Computed values

formula  symmetry  system  functional  remark  result
wurtzite-type Ga0.67Sc0.33N(0001) capacitor with Ti-terminated TiN(111) electrodes at zero bias  -  single-domain film 8 cation planes thick, less abundant cation ordered in zigzag chains, TiN in the rock-salt structure strained to match the film  RPBE on r²SCAN+rVV10 geometries  not checked against measurements; an interface reacted  electric field in the film perpendicular to the interfaces (positive in the polarisation direction) -3.9 MV/cm
clean (0001) surface of ruthenium  -  reaction [CH3S]* + HfCl4 → Cl* + [CH3S]HfCl3 at a full inhibitor layer of methanethiol (bound by MeSH → CH3S* + ½ H2; 6.3 per nm²), lateral cell area 1.57 nm², under 10 Pa of gas  transition-state theory on optB88-vdW//r²SCAN+rVV10  not checked against measurements; a higher saddle may lie on the way; from a constrained structure, not a true saddle; with estimated vibrations  k_B T² d ln k/dT for the reaction from the adsorbed state at 250 °C 0.68 eV; log10 of the rate constant from the adsorbed state in s⁻¹ at 250 °C 6.6; log10 of the reaction probability at 250 °C -10.9
Al/Rh-terminated RhAl(110) surface with adsorbed Rh(CH3C(O)CC(CH3)O)  -  -  rev-vdW-DF2  -  net QTAIM charge on the adsorbate -1.99 e; work-function difference between the surface with and without the adsorbate, one adsorbate per 1.01 nm² -0.95 eV; top harmonic vibrational frequency of the adsorbed species 3074 1/cm
a-SiO2 with a surface OH coverage of 4.1 per nm²  -  reaction C3H9OSi* + H* → C3H10OSi at a full inhibitor layer of (diethylamino)trimethylsilane (bound by SiMe3(NEt2) + H* → SiC3H9* + C4H11N; 2.8 per nm²), lateral cell area: 1.45 nm²  ωB97M-V//r²SCAN+rVV10  r2SCAN+rVV10 missed its lab check on layers' densities and losses; a lower path may exist; an unconfirmed saddle; one patch of a glass that a learned potential made; the slab has a lower form  activation barrier 1.52 eV
Al(CH3)2ClF* fragmentation step giving Al(CH3)ClF* + CH3* on an IrAl(110) slab with an Al/Ir mixed termination  -  -  harmonic transition-state theory on optB88-vdW//rev-vdW-DF2  the same calculation in rev-vdW-DF2 missed its lab check on barriers; the saddle has no imaginary mode on a rigid slab; the barrier may be too low, as DFT didn't follow the whole path  log10(k_1/s⁻¹), forward step, T = 200 °C 12.7; log10(k_1/s⁻¹), forward step, T = 300 °C 12.6; log10(k_1/s⁻¹), forward step, T = 400 °C 12.6; base-10 logarithm of the per-site reverse rate constant in s⁻¹ at 300 °C and unit coverages 4.4
bare TiN(100)  -  Mo(C6H6)2 adsorbed on a full inhibitor layer of acetic acid (bound by AcOH → C2H3O2* + ½ H2; 5.6 per nm²), 1.78 nm² cell  rev-vdW-DF2//r²SCAN+rVV10  not checked against measurements; a structure isn't fully relaxed  E_ads of the molecule (negative = bound) -0.44 eV
baddeleyite (ZrO2)  -  F_O-H_i associate, charge +1, spin 1/2, on the O site with 3 Zr at a mean 2.09 Å, about C1 symmetry, nucleus: F with 3 Zr at 2.21 to 2.29 Å, 1 H at 2.31 Å and 1 O at 2.49 Å, part of the defect, 2.23 Å from the atom with the most spin  r²SCAN on HSE06 geometries  this charge is never the stable one  spin density integrated over the atom's Voronoi cell 0.009 electrons
CuAl2  I4/mcm  chlorine displaced off-center from the aluminum lattice site  r2SCAN  not checked against measurements  E_f − E_f,min for Cl sites, Cu-rich limit bounded by zero native defect formation energy 0.00 eV; E_f − E_f,min for Cl sites, Al-rich limit bounded by zero native defect formation energy 0.00 eV; defect formation energy relative to the lowest-energy Cl site, with chemical potentials halfway between their extremes 0.00 eV
antipolar orthorhombic (Pbca) ZrO2 with Al on 12.5% of the cation sites, Ti on 6.25% of the cation sites and compensating vacancies on 3.12% of the O sites  -  stress-free, one quasi-random Zr26Al4Ti2O62 cell  HSE06 on r²SCAN+rVV10 geometries  not checked against measurements  energy difference from the polar Pca2_1 phase, E − E(Pca2_1) 29.6 meV per formula unit
a-Al2O3 with a surface OH coverage of 7.2 per nm²  -  reaction O-H* + MoCl5 → O-MoCl4* + HCl at a full inhibitor layer of pyrrole (bound by pyrrole + OH* → C4H4N* + H2O; 2.7 per nm²), less one molecule per cell,, lateral cell area 1.11 nm², under 10 Pa of gas  transition-state theory on rev-vdW-DF2//r²SCAN+rVV10  not checked against measurements; an unconfirmed saddle; one patch of a glass that a learned potential made; the slab has a lower form; with estimated vibrations  k_B T² d ln k/dT for the reaction from the adsorbed state at 400 °C 0.90 eV; log10 of the rate constant from the adsorbed state in s⁻¹ at 400 °C 6.5; base-10 logarithm of the reverse rate coefficient in s⁻¹ at 400 °C 10.2; log10 of the reaction probability at 400 °C -0.4
aqueous-phase [Au(C3H4N2)(OH)]  -  linear, singlet, ligand bound by 1 ring N, protonated at ring N; ligand, in any protonation state: imidazole  ωB97M-V/SMD//B3LYP-D4 with no outer waters  -  Au partial atomic charge (IAO) 0.46 e; intrinsic atomic orbital charge on the imidazole ligand 0.24 e; sum of IAO atomic charges over the OH ligand -0.71 e; partial charge on the most positive H atom from intrinsic atomic orbital analysis 0.379 e
wurtzite-type GaN  -  stress-free, uniform polarization reversal through the layered hexagonal structure  HSE06 on r²SCAN+rVV10 geometries  not checked against measurements  energy barrier for polarization reversal 489.7 meV per formula unit